[r2SCAN+rVV10] H2 adsorbed on fluorinated α-Al2O3(0001), with 15.3 bridging F per nm², coverage 0.73 per nm², intact: q_ads (Bader, net) = 0.01 e, vacuum energy level shift on adsorption = -0.01 eV
[rev-vdW-DF2] Rh(CO)2 adsorbed on Rh(211): total net Bader charge summed over the adsorbate atoms = -0.43 e, work-function difference between the surface with and without the adsorbate, one adsorbate per 1.07 nm² = 0.59 eV, highest harmonic wavenumber of the adsorbate = 1800 cm-1
[rev-vdW-DF2] Si(CH3)2(OH) on Ru(0001): total net Bader charge summed over the adsorbate atoms = 0.13 e, work-function difference between the surface with and without the adsorbate, one adsorbate per 1.02 nm² = -0.77 eV, highest harmonic wavenumber of the adsorbate = 3596 cm-1
[rev-vdW-DF2] CO adsorbed on Mo(110) precovered with 6.2 O per nm², 1.12 nm² cell: total net Bader charge summed over the adsorbate atoms = -0.50 e, work function shift upon adsorption = 0.21 eV, highest harmonic wavenumber of the adsorbate = 1836 cm-1
[rev-vdW-DF2] MoN(PF3)3 on Mo/N-terminated β-Mo2N(001) (remark: the program warned about an electronic state): total net Bader charge summed over the adsorbate atoms = -1.66 e, work-function difference between the surface with and without the adsorbate, one adsorbate per 1.62 nm² = 0.74 eV, highest harmonic wavenumber of the adsorbate = 851 cm-1
[r2SCAN+rVV10] PCl3/β-Si3N4(0001) adsorption system with site densities of 6.0 per nm² for NH2 and 6.0 per nm² for NH, coverage 0.67 per nm², intact: q_ads (Bader, net) = -0.12 e, vacuum energy level shift on adsorption = 0.59 eV
[r2SCAN+rVV10] AlMe2Cl adsorbed on bare monoclinic HfO2(-111), coverage 0.76 per nm², intact: q_ads (Bader, net) = 0.11 e, vacuum energy level shift on adsorption = 0.11 eV
[rev-vdW-DF2] Al(CH3)2Cl on Al-terminated θ-CuAl2(001) with 8.2 preadsorbed Cl atoms per nm², 1.46 nm² cell (remark: the surface itself rearranges): total net Bader charge summed over the adsorbate atoms = 0.01 e, work function shift upon adsorption = -0.01 eV, highest harmonic wavenumber of the adsorbate = 3028 cm-1
[rev-vdW-DF2] atomic Zr adsorbed on Si-terminated ZrSi2(021) (axes c < a < b): total net Bader charge summed over the adsorbate atoms = 1.01 e, work-function difference between the surface with and without the adsorbate, one adsorbate per 0.92 nm² = -0.80 eV, highest harmonic wavenumber of the adsorbate = 177 cm-1
[rev-vdW-DF2] Me-amd adsorbed on Ni/Si-terminated NiSi(010) (axes b < a < c), Me-amd: N,N'-dimethylacetamidinate: total net Bader charge summed over the adsorbate atoms = -0.88 e, work-function difference between the surface with and without the adsorbate, one adsorbate per 1.16 nm² = -1.45 eV, highest harmonic wavenumber of the adsorbate = 3083 cm-1
[rev-vdW-DF2] Ni(Me-amd) adsorbed on Al/Ni-terminated NiAl(110) precovered with 4.9 CN per nm², 1.64 nm² cell, Me-amd: N,N'-dimethylacetamidinate: total net Bader charge summed over the adsorbate atoms = -0.60 e, work function shift upon adsorption = -1.05 eV, highest harmonic wavenumber of the adsorbate = 3073 cm-1
[rev-vdW-DF2] Mo(cyclo[CCHCHCHCH])Cp adsorbed on Si-terminated Mo5Si3(110): total net Bader charge summed over the adsorbate atoms = -0.06 e, work-function difference between the surface with and without the adsorbate, one adsorbate per 1.68 nm² = -1.18 eV, highest harmonic wavenumber of the adsorbate = 3160 cm-1
[r2SCAN+rVV10] tBuOH adsorbed on hydroxylated monoclinic ZrO2(-111), with 4.5 bridging OH per nm², coverage 0.75 per nm², intact (remark: a bond of the surface opens): q_ads (Bader, net) = 0.01 e, vacuum energy level shift on adsorption = -0.33 eV
[r2SCAN+rVV10] N2 on amorphous SiO2 with 4.1 OH/nm², coverage 0.69 per nm², intact (remark: one small patch, and a learned potential made the glass; the surface is metastable, as it has a lower form): q_ads (Bader, net) = 0.01 e, vacuum energy level shift on adsorption = 0.00 eV
[rev-vdW-DF2] single Br atom adsorbed on Si-terminated C54 TiSi2(111) at a precoverage of 17.6 Si nm⁻², 1.36 nm² cell (remark: the surface itself rearranges; the layer rearranges into a lower form than its reference; the layer has a lower arrangement that the search missed; the search may have missed a lower arrangement of the layer): total net Bader charge summed over the adsorbate atoms = -0.65 e, work function shift upon adsorption = 0.21 eV, highest harmonic wavenumber of the adsorbate = 192 cm-1
[rev-vdW-DF2] CH3NC(CH2)NCH3 adsorbed on Si-terminated CoSi2(111) precovered with 5.4 Cl per nm², 1.12 nm² cell (remark: the surface itself rearranges; the layer has a lower arrangement that the search missed): total net Bader charge summed over the adsorbate atoms = -2.06 e, work function shift upon adsorption = -0.22 eV, highest harmonic wavenumber of the adsorbate = 3024 cm-1
[r2SCAN+rVV10] TiBr4 adsorbed on bare W(110), coverage 0.88 per nm², intact (remark: partly dissociated, with a bond stretched by over 18%; at best metastable, as a reacted form is lower in r2SCAN+rVV10): q_ads (Bader, net) = -1.13 e, Δφ upon adsorption = -0.79 eV
[rev-vdW-DF2] CH3CH2CH2C adsorbed on the (100) facet of RuAl with Al as the terminating layer: total net Bader charge summed over the adsorbate atoms = -1.76 e, work-function difference between the surface with and without the adsorbate, one adsorbate per 1.07 nm² = 0.14 eV, highest harmonic wavenumber of the adsorbate = 3008 cm-1
[r2SCAN+rVV10] BF3 on an unsupported h-BN monolayer, coverage 0.74 per nm², intact: q_ads (Bader, net) = -0.04 e, vacuum energy level shift on adsorption = 0.07 eV
[r2SCAN+rVV10] atomic F adsorbed on bare Ge(111), with adatoms and rest atoms (2×2), coverage 0.60 per nm² (remark: the gap nearly closes, so it's sensitive to the cell and method): q_ads (Bader, net) = -0.73 e, vacuum energy level shift on adsorption = 0.14 eV, size of the Hirshfeld-partitioned spin moment on the adsorbed species = 0.00 Bohr magnetons
[r2SCAN+rVV10] PF3 adsorbed on bare Cu(111), coverage 1.14 per nm², intact: q_ads (Bader, net) = -0.02 e, Δφ upon adsorption = -0.09 eV
[r2SCAN+rVV10] RuO4 adsorbed on fluorinated β-Ga2O3(010), with 2.9 terminal F and 8.7 bridging F per nm², coverage 0.73 per nm², intact (remark: the surface is metastable, as it has a lower form): q_ads (Bader, net) = 0.06 e, vacuum energy level shift on adsorption = -0.53 eV
[r2SCAN+rVV10] dicobalt hexacarbonyl tert-butylacetylene adsorbed on TiN(111), with a full layer of NH in the places of the next N, coverage 0.68 per nm², intact (remark: an idealized termination): q_ads (Bader, net) = -0.44 e, Δφ upon adsorption = 1.38 eV, size of the Hirshfeld-partitioned spin moment on the adsorbed species = 0.47 Bohr magnetons
[r2SCAN+rVV10] H2O on unpassivated InAs(110), coverage 0.64 per nm², intact: q_ads (Bader, net) = -0.01 e, vacuum energy level shift on adsorption = -0.05 eV